Relaxed structures from a DFT study of the aqueous cleavage of the Si-H bond of Si(CH3)3-H (a cluster model of hydrogen-rich SiC or SiCO) by HF; 3 further explicit waters

They can include metastable forms and fragments. Learned potentials proposed many of the starting structures.

The reactants' complex (3 C, 1 F, 17 H, 3 O and 1 Si atoms, singlet), relaxed in B3LYP-D4 in a continuum of water:
25
pbc="F F F"
C -0.15 -0.94 -1.391
Si -1.819 -0.717 -0.569
C -2.142 1.092 -0.199
C -1.913 -1.731 1.005
H -2.878 -1.201 -1.51
F 3.108 1.108 -1.344
O 1.177 0.843 1.903
O 1.266 2.307 -0.338
O 3.111 -0.754 0.749
H 0.016 -1.993 -1.673
H -0.065 -0.324 -2.301
H 0.657 -0.642 -0.703
H -3.159 1.243 0.2
H -1.425 1.464 0.551
H -2.036 1.71 -1.107
H -1.142 -1.398 1.721
H -1.746 -2.802 0.801
H -2.897 -1.624 1.492
H 1.824 0.171 1.577
H 0.355 0.353 2.059
H 1.112 1.807 0.514
H 2.317 1.63 -0.958
H 0.449 2.208 -0.852
H 2.776 -1.607 0.431
H 3.202 -0.207 -0.058

The products' complex (3 C, 1 F, 17 H, 3 O and 1 Si atoms, singlet), relaxed in B3LYP-D4 in a continuum of water:
25
pbc="F F F"
C -1.564 -0.449 -0.176
Si 0.008 -0.723 -1.122
C -0.283 -1.157 -2.902
C 1.242 0.646 -0.903
H -1.565 3.458 -1.144
F 0.714 -2.068 -0.436
O 0.226 0.122 3.222
O -0.364 2.459 1.852
O 2.032 -1.578 2.013
H -1.359 -0.307 0.896
H -2.252 -1.303 -0.293
H -2.074 0.455 -0.549
H -0.753 -0.305 -3.422
H -0.955 -2.026 -2.996
H 0.664 -1.388 -3.416
H 2.181 0.419 -1.434
H 1.471 0.808 0.161
H 0.835 1.586 -1.311
H 2.209 -2.377 2.532
H -0.585 -0.391 3.355
H -0.153 1.597 2.282
H -0.628 2.228 0.95
H -1.541 2.697 -1.13
H 1.638 -1.899 1.18
H 0.855 -0.506 2.791
